Within DFT-r2SCAN, AgScTe2 [I-42d] is found to have a crystal density of 4.974 g cm⁻³, an average nearest-neighbor distance ⟨dNN⟩ of 2.803 Å, a length of lattice vector a of 6.471 Å, a unit cell dimension c of 13.01 Å and an average distance from the Sc site to its 4 nearest neighbors of 2.798 Å.
Within rev-vdW-DF2, RuSe4 [C2/m] ((001) plane strained biaxially by +3%) is found to have a density of states within about 0.2 eV of the Fermi energy of 0.290 states/eV per atom, an E_strained − E_unstrained of 16.23 meV/atom and a mean in-plane stress σ∥ (positive = tensile) of 3.989 GPa.
Pb2HfTiO6 [Fm-3m] was studied in GW (G0W0 from HSE06) (remark: doubtful: the step to a band edge, which was taken from another method's bands, may not hold here), where its calculated band gap equals 3.3 eV.
Within BEEF-vdW, Cd2Ga2Sn3 [P-1] is found to have a density of states within about 0.2 eV of the Fermi energy of 0.393 states/eV per atom.